DFT results

At the PBE level, IrCu (P-6m2) (biaxially strained by +2.25% in the (0001) plane) (remark: doubtful) shows an avg. in-plane stress (+ = tension) of 9.722 GPa.

At the PBE level, SrCuO2 (Cmcm) (biaxially strained by -1.5% in the (001) plane) (remark: doubtful) shows an avg. in-plane stress (+ = tension) of -2.921 GPa.

According to PBEsol, Ba2AgSb (Fm-3m) (biaxially strained by +3% in the (001) plane) has an avg. in-plane stress (+ = tension) of 1.913 GPa.

At the PBE level, Hf8O13 (R-3) (+1.6% biaxial strain in the (10-10) plane) shows an avg. in-plane stress (+ = tension) of 3.534 GPa.

At the PBEsol level, Ge2Sb2Te5 (Cm) (biaxially strained by +3.6% in the (100) plane) shows an avg. in-plane stress (+ = tension) of 2.744 GPa.

According to PBEsol, GeSi2N4 (Cc) ((001)-plane biaxial strain: +2%, cell clamped out of plane) has an avg. in-plane stress (+ = tension) of 10.79 GPa.

At the PBE level, Na2BiSbO6 (R3) (biaxially strained by +2% in the (0001) plane) shows an avg. in-plane stress (+ = tension) of 4.352 GPa.

At the LDA level, Fe2PtNi (Pmmm) (biaxially strained by +3% in the (001) plane) (remark: doubtful) shows an avg. in-plane stress (+ = tension) of 12.97 GPa.

At the PBE level, Cu2HgSiSe4 (I-4) (biaxially strained by -1.6% in the (001) plane) (remark: doubtful) shows an avg. in-plane stress (+ = tension) of -1.111 GPa.

According to PBE, Ba2ZrSnO6 (Fm-3m) (biaxially strained by +2% in the (001) plane) has an avg. in-plane stress (+ = tension) of 5.308 GPa.

According to PBEsol, Sn5SiGe6 (P3m1) (biaxially strained by +3% in the (11-20) plane) has an avg. in-plane stress (+ = tension) of 3.196 GPa.

According to r2SCAN, Ti3Ta3Ru4Cu2 (P-3m1) (biaxially strained by +2.4% in the (0001) plane) has an avg. in-plane stress (+ = tension) of 7.933 GPa.

At the PBEsol level, ilmenite-type CdSnO3 ((11-20)-plane biaxial strain: +4.5%, cell clamped out of plane) shows an avg. in-plane stress (+ = tension) of 10.98 GPa.

According to vdW-DF-C09, ordered CoAgIn1.5Al1.5 (Pm) (biaxially strained by -3% in the (001) plane) has an avg. in-plane stress (+ = tension) of -4.137 GPa.

At the PBEsol level, Pb2HfTiO6 (I4/m) (+1.6% biaxial strain in the (001) plane, other dimensions held) shows an avg. in-plane stress (+ = tension) of 5.925 GPa.

According to PET-MAD-S 1.6 (machine-learned potential), AuCoAs2 (P-3m1) ((10-10)-plane biaxial strain: +3%, cell clamped out of plane) has an avg. in-plane stress (+ = tension) of 6.846 GPa.